DFT results

| Crystal | Space group | System | Functional | Remark | Result | experiment |
|---|---|---|---|---|---|---|
| InS | P6₃/mmc, no. 194 | - | PET-OMAD-S+D3(BJ) (machine-learned potential) | - | elastic constant C44 10.73 GPa; Poisson's ratio (Hill average) 0.283 | - |
| alpha-Ga₄GeO₈ | C2/m, no. 12 | - | RPBE | doubtful: it includes the strain energy of another functional's geometry | formation energy -1.54 eV/atom | - |
| CdZrO3 | R3c | +0.5% biaxial strain in the (10-10) plane | HSE06@PBE | - | computed smallest direct gap 4.129 eV | - |
| ScGaO3 | I4/mcm | on the lattice of ScAlO3 | DFT-PBEsol | - | computed smallest direct gap 2.565 eV | - |
| fcc Pt | - | - | WC | - | bulk modulus 282 GPa | bulk modulus 276 GPa (fcc, 298 K, annealed) |
| La₃Ti₂N₃O₄ | I4̄m2, no. 119 | ε_biax = -1.5% in the (001) plane | DFT-PBEsol | - | lattice constant a 3.846 Å; lattice constant c 20.82 Å; density 6.669 g/cm³; mean distance to the nearest neighbour 2.134 Å; shortest distance from La to its first shell of neighbours 2.349 Å; longest distance from La to its first shell of neighbours 2.919 Å | - |
| ordered Ga₀.₇₅Al₀.₂₅As | P4̄m2, no. 115 | (001)-plane biaxial strain: +2%, cell clamped out of plane | DFT-PBEsol | without LO-TO splitting | highest zone-center phonon 358 cm-1 | - |
| TiCo | Pm3̄m, no. 221 | - | WC | - | density of states within about 0.2 eV of the Fermi level 1.087 states/eV per atom; mean Fermi velocity 3.295 10⁵ m/s; spin polarisation near the Fermi level 13.19 %; largest spin moment on one atom 0.720 μB | - |